First-principles data

HSE06 hybrid DFT run on c-Si, Se_Si, charge +1, spin 1/2, about Td symmetry, nucleus: Si with 4 Si at 2.36 Å, 5.92 Å from the atom with the most spin, mean of 24 alike (remark: the isotropic part lacks core polarization) finished: principal ²⁹Si hyperfine value (smallest in size) = -2.47 MHz, principal ²⁹Si hyperfine value (middle in size) = -2.55 MHz, principal ²⁹Si hyperfine value (largest in size) = -2.77 MHz
B2GP-PLYP-D3(BJ)//ωB97X-D3(BJ) run on I atom loss from gaseous GeBrI2 to form GeBrI (remark: not checked against measurements) finished: bond dissociation energy at 0 K = 1.03 eV
transition-state theory on RPBE with PBEsol's prefactor run on a single Ru adatom at a B step (with a triangular microfacet) of Ru(0001) (remark: the same calculation in r2SCAN+rVV10 missed its lab check on barriers; functionals disagree on its spin; the prefactor is assumed, and may be tenfold off) finished: rate per path of descending the step by exchange (25 °C) = 900 s⁻¹, rate per path of descending the step by exchange (100 °C) = 76000 s⁻¹, rate per path of descending the step by exchange (250 °C) = 1.2e+07 s⁻¹, rate per path of descending the step by exchange (400 °C) = 2e+08 s⁻¹
PBE0-D3(BJ)//ωB97X-D3(BJ) run on gas-phase abstraction MoH2Cp2 + O → MoHCp2 + OH (remark: the same calculation in ωB97M-V missed its lab check on activation energies) finished: activation enthalpy at 298 K (from separated reactants, triplet path) = -125.5 kJ/mol
r²SCAN+rVV10//rev-vdW-DF2 run on AlH(CH3)2 on Al/Sc-terminated Al3Sc(111) (remark: the same calculation in rev-vdW-DF2 missed its lab check on binding energies; some starts fell apart, so it may be short-lived) finished: harmonic free energy of adsorption at 10 Pa (200 °C) = -0.49 eV, harmonic free energy of adsorption at 10 Pa (300 °C) = -0.22 eV, harmonic free energy of adsorption at 10 Pa (400 °C) = 0.04 eV
r2SCAN meta-GGA run on WSi2 in I4/mmm, C11b structure, in uniaxial strain normal to (100), lateral lattice held finished: volume change (at 1.2% tensile strain) = 1.2 %, volume change (at 3% tensile strain) = 3.0 %, volume change (at 6% tensile strain) = 6.0 %, volume change (at 9% tensile strain) = 9.0 %, volume change (at 12% tensile strain) = 12.0 %, volume change (at 15% tensile strain) = 15.0 %
r²SCAN+rVV10 run on atomic N adsorbed on α-cristobalite SiO2(101) with 4.9 Si-CH3 per nm², coverage 0.61 per nm² (remark: not checked against measurements; at best metastable, as a reacted form is lower in r2SCAN+rVV10) finished: adsorption energy (negative if bound) = -0.11 eV, adsorption energy (against half a free N2 molecule) = 4.69 eV
rev-vdW-DF2 run on gaseous Ga2(C7H8NO)2(Me)4 (C7H8NO has SMILES CC([O-])c1ccccn1), from the crystal with space group P2/c, 2 formula units per primitive cell finished: dipole moment = 1.69 D, mean Ga-N bond length = 2.300 Å, mean Ga-O bond length = 2.045 Å, mean Ga-C bond length = 1.982 Å
HSE06 hybrid DFT run on an O vacancy with added 2 H near the interface of amorphous Al2O3 on amorphous InGaZn4O7, 0.4 Å into the amorphous Al2O3 from interface 2 (remark: one site in one model; one charge is only metastable; the passivant doesn't stay bonded at the defect; a nearby site is lower; a lower state of another sort isn't counted; includes a wider rearrangement of the stack; an unsure charge correction; this method missed its lab check) finished: transition level above valence band of amorphous InGaZn4O7 (+4/+2) = 2.73 eV
transition-state theory on optB88-vdW//r²SCAN+rVV10 run on Mo (110), bare, reaction Mo(CO)6 → Mo(CO)5* + CO* at a full inhibitor layer of CF3COOH (bound by CF3COOH → C2OF3* + O* + ½ H2; 3.9 per nm²), 1.54 nm² cell, gas at 10 Pa (remark: not checked against measurements; from a constrained structure, not a true saddle; with estimated vibrations) finished: Arrhenius activation energy of the reaction from the adsorbed state (250 °C) = 1.14 eV, log10 of the rate constant of the reaction from the adsorbed state in s⁻¹ (250 °C) = -2.1, log10 of the reverse rate constant in s⁻¹ (250 °C) = 6.1, log10 of the forward rate per site in s⁻¹, ignoring the reverse reaction (250 °C) = -8.2
HSE06-D3(BJ)//r²SCAN+rVV10 with a CCSD(T) cluster correction run on Si(001)-(2×1)-Cl surface, one Ge atom located just below the surface reaction site, reaction H(g) + Cl* → HCl(g) (abstraction by a radical) at a surface Si atom, 2.36 nm² cell (remark: not checked against measurements) finished: adsorption energy before reaction (negative if bound) = -0.01 eV, reaction energy (from the separated reactants to the separated products) = -0.35 eV, reaction energy (from the separated reactants to the adsorbed products, before desorption) = -0.54 eV, desorption energy of the gaseous product = 0.19 eV
HSE06 hybrid DFT run on O-vacancy defect near the interface of an amorphous HfO2 film on amorphous InGa3Zn2O8, 4.1 Å into the amorphous InGa3Zn2O8 from interface 1, at a site bonded to 1 Ga + 2 In (remark: one site in one model; one charge is only metastable; the glass itself may hold the carrier; a nearby site is lower; a lower structure may be missing; this method missed its lab check) finished: transition level above valence band of amorphous HfO2 (+2/0) = 2.53 eV, transition level below conduction band of amorphous HfO2 (+2/0) = 3.03 eV
PW6B95-D3(BJ)//ωB97X-D3(BJ) run on ligand-exchange pathway from InCl3 + BH3 to InHCl2 + BH2Cl in the gas phase (remark: not checked against measurements) finished: reaction enthalpy at 298 K = -12.9 kJ/mol
r²SCAN + T-matrix and Boltzmann transport run on diamond (C), Pd_C, charge -1, 3 unpaired electrons, no free-carrier scattering, 1e20 defects/cm³ (remark: this method missed its lab check on dopants that give free carriers; leaves out scattering by the defect's spin or reorientation) finished: mean phonon-defect scattering rate (4 THz) = 12 ns⁻¹, mean phonon-defect scattering rate (6 THz) = 960 ns⁻¹, mean phonon-defect scattering rate (8 THz) = 56 ns⁻¹, mean phonon-defect scattering rate (12 THz) = 48 ns⁻¹, mean phonon-defect scattering rate (16 THz) = 110 ns⁻¹, mean phonon-defect scattering rate (24 THz) = 120 ns⁻¹
B3LYP-D4/C-PCM run on the first intermediate in the aqueous cleavage of the B-O bond of B(OH)2-OSi(OH)3 (a cluster model of borosilicate glass) by HF with acetic acid, 3 further explicit waters, etchant at 1 mol/L, its parts already together, associative path; at this point: adduct finished: B-O distance (bond to the leaving group) = 1.442 Å, B-F distance (new bond) = 1.491 Å, angle between the new bond and the bond to the leaving group = 109 degrees
HISS + one-dimensional multiphonon theory with HSE06 coupling run on beta-Si3N4 in P63/m, vacancy of N, on the N site with 3 Si neighbours at a mean 1.73 Å, net spin 0 μB at charge +3 and 1 μB at charge +2 (remark: one charge is never the lowest (negative U); the repulsion is overstated; such values missed their lab check badly, and real capture can be far faster) finished: direct multiphonon capture cross-section at 300 K (hole capture at charge +2) = 1.8e-24 cm²
RPBE-D3//r²SCAN+rVV10 run on Hacac (enol) on bare AlN(10-10), coverage 1.08 per nm², reacted: split into C5H7O2 (on Al and N) and H (on N), 1 O-H bond opened (remark: not checked against measurements; other products may be lower) finished: reactive adsorption energy from the gas (negative if exothermic) = -4.43 eV
HSE06-D3(BJ)//r²SCAN+rVV10 run on MgF2(110), reaction Mg* + F* + CH3OH(g) → Mg(OCH3)* + HF(g) at a top Mg atom (originally bonded to 5 F), 1.58 nm² cell (remark: not checked against measurements) finished: reaction energy of the ligand's uptake = 0.59 eV
PBE0-D3(BJ)/SMD//B3LYP-D4 run on B-O bond cleavage in [BF(OH)2-OH]⁻ by HF in aqueous solution, 3 further explicit waters, etchant at 1 mol/L, dissociative path (remark: this method missed its lab check) finished: Gibbs energy of the reactant complex relative to the separated reactants (25 °C) = -0.8 kJ/mol, Gibbs energy of the first transition state relative to the separated reactants (B-O breaks, 25 °C) = 26.0 kJ/mol, Gibbs energy of the intermediate relative to the separated reactants (with the bond broken and nothing in its place, 25 °C) = -13.2 kJ/mol, Gibbs energy of the second transition state relative to the separated reactants (B-F forms, 25 °C) = 25.0 kJ/mol, Gibbs energy of the product complex relative to the separated reactants (25 °C) = -19.1 kJ/mol
RPBE//r²SCAN+rVV10 run on Cu (111), bare, full inhibitor layer of butyltrihydroxysilane (bound by Si(nBu)(OH)3 → SiC4H11O3* + ½ H2), 1.48 nm² cell, 5.4 molecules per nm² (remark: r2SCAN+rVV10 missed its lab check on layers' densities and losses) finished: mean reaction energy per molecule = 1.05 eV, reaction energy of putting back the most weakly held molecule = 2.17 eV
PBEsol ΔSCF on r²SCAN geometries run on baddeleyite (ZrO2), Al_Zr–V_O complex, charge -1, on the O site with 4 Zr at 2.15 to 2.27 Å, atom: O with 1 Al at 1.99 Å and 3 Zr at 2.16 to 2.56 Å, 2.0 Å from the defect (remark: such values missed their lab check) finished: core-level O 1s binding-energy shift (relative to the same site in the perfect crystal) = -0.52 eV, core-level O 1s binding-energy shift (relative to the mean over O's sites in the perfect crystal) = -0.30 eV
LAK + Boltzmann transport with a constant mean free path run on ZrRhGa in P-62m, r2SCAN structure (remark: the same calculation in r2SCAN missed its lab check; so anisotropic that a polycrystal's value can lie far from the mean) finished: apparent carrier density from the size of the mean Hall coefficient at 295 K = 4.67 ×10²² cm⁻³, Hall mobility at 295 K per nm of mean free path = 0.740 cm²/(V s)
PBE0-D3(BJ) on r²SCAN+rVV10 geometries run on amorphous phase of Al2O3, reaction Al-O + CH3OH → Al-OCH3 + H-O of one molecule with one Al-O bond, at one 1.77 Å bond picked as typical, with the attacked Al bonded to 5 O, and the leaving O to 3 Al at angles of 127° and 130° to the bond (remark: a learned potential made the glass; the molecule splits at another bond first) finished: theoretical gap of the cell at Γ (in the product) = 6.39 eV
a mean-field microkinetic model on rev-vdW-DF2 (worse than guessing on published processes) run on thermal Ir ALD process (precursor: (1,5-cyclooctadiene)(ethylcyclopentadienyl)iridium(I), reactants: O2 then H2, substrate: Ir(111)), doses: 10 Pa for 2 s then 100 Pa for 10 s then 100 Pa for 10 s, with 5 s purges, cod: 1,5-cyclooctadiene (remark: this model missed its lab check; the model has no sink for the precursor's carbon, so any that stays limits growth; self-limited growth) finished: net Ir growth per cycle (300 °C) = 0.54 atoms/nm²